DFT results

1. Ti7C3N4 (R-3m): PET-OMAD-S (machine-learned potential) G_Hill 177.3 GPa, aggregate Young's modulus Y (VRH) 433.7 GPa, c11 488.4 GPa, c12 136.6 GPa, c13 159.6 GPa, c33 460.4 GPa
2. Ru5Ni3 (P-6m2), (11-20) surface, 6.6 Å film: r2SCAN+rVV10 (remark: doubtful: it includes the strain energy of another functional's geometry) surface energy per unit area 3.41 J m⁻²
3. CrTiHfN3 (chromium titanium hafnium nitride) (P3m1), (11-20) facet, 9.2 Å film: GGA-PBEsol (remark: not the ground state) workfunction 3.44 eV
4. HfNiCuIn (P-3m1), neutral Cu-on-Ni antisite, 32-atom cell, from the pure elements: MACE-MPA-0 (machine-learned potential) energy of formation 0.47 eV
5. FeSO4 (Pmn21), neutral O vacancy (site 2 of 3), 24-atom cell, from the pure elements: r²SCAN (remark: not the ground state) energy of formation 2.64 eV
6. Na3Sr3La3O2F16 (P1), far pair: r²SCAN net μ_spin per cell 2 μB, largest local magnetic moment (spin contribution) 0.902 μB
7. CaYSe2 (R-3m), Cl substituting for Se, 1 in 14: HSE ΔE_sub 1.35 eV
8. beta-wolfram(110) surface, 4.4 Å film: GGA-PBEsol electronic DOS in a window of about ±0.2 eV centered on the Fermi energy 1.045 states/eV per atom
9. Pb2CdSSe2 (I4mm), neutral Pb self-interstitial, 30-atom cell, from the pure elements: r2SCAN+SOC (remark: doubtful: it includes the strain energy of another functional's geometry) energy of formation 2.66 eV
10. ScAuZnIn (F-43m): HISS+SOC (remark: doubtful) electronic DOS in a window of about ±0.2 eV centered on the Fermi energy 0.260 states/eV per atom, Fermi-surface average of vF 9.586 10⁵ m/s
11. InMnF3 (indium manganese fluoride) (C2/m), (100) facet, 10.8 Å film: HSE (remark: not the ground state) CBM depth below vacuum 2.61 eV
12. intermetallic Ti3Ta(100) surface (Imm2), 7.0 Å film: GGA-PBEsol workfunction 3.43 eV
13. Mg12W6O29N (Cm): PBE0 calculated largest energy gap near the Fermi level 3.842 eV, calculated energy separation between the highest filled and lowest empty states 3.842 eV, largest local magnetic moment (spin contribution) 0.655 μB
14. VPd5 (Cmmm), (010) surface, 11.4 Å film: MEAM (force field) surface energy per unit area 1.77 J m⁻²
15. HfTi5C3N3 (P4mm), neutral C vacancy (site 3 of 3), 48-atom cell: TM electronic DOS in a window of about ±0.4 eV centered on the Fermi energy 0.331 states/eV per atom
16. intermetallic YNiGa (Pnma), neutral Ni on the Y site, 24-atom cell, from the pure elements: HSE (remark: doubtful: it includes the strain energy of another functional's geometry) energy of formation 2.31 eV
17. ScHfTe4 (scandium hafnium telluride) (P2/m), atomically thin sheet, 1 layer: HSE06+D3(BJ) electronic DOS in a window of about ±0.2 eV centered on the Fermi energy 0.241 states/eV per atom
18. intermetallic W6Mo(110) surface (C2/m), 8.7 Å film: GGA-PBEsol calculated electronic band gap 0.00 eV
19. IrCu2O5 (iridium copper oxide) (C2/c), S on the O site (2-fold site), 1 in 30: SevenNet-0 (machine-learned potential) ΔE_sub 1.97 eV
20. intermetallic TiNbRu2 (P4/mmm): r²SCAN electronic DOS in a window of about ±0.4 eV centered on the Fermi energy 0.761 states/eV per atom
21. intermetallic Ti4RhPd (P4/mmm), neutral Ti vacancy defect (next to 1 Pd, 4 Rh and 9 Ti), 54-atom cell: r²SCAN electronic DOS in a window of about ±0.4 eV centered on the Fermi energy 0.762 states/eV per atom
22. intermetallic Ca2PdAl3 (P63/mmc): rev-vdW-DF2 electronic DOS in a window of about ±0.4 eV centered on the Fermi energy 0.420 states/eV per atom
23. scandium digermanide (C2/c), Hf on the Sc site, 1 in 10: GGA-PBEsol electronic DOS in a window of about ±0.4 eV centered on the Fermi energy 0.372 states/eV per atom
24. Tl3SeI (P63/mmc), neutral Se vacancy defect, 30-atom cell: HSE calculated largest energy gap near the Fermi level 0.878 eV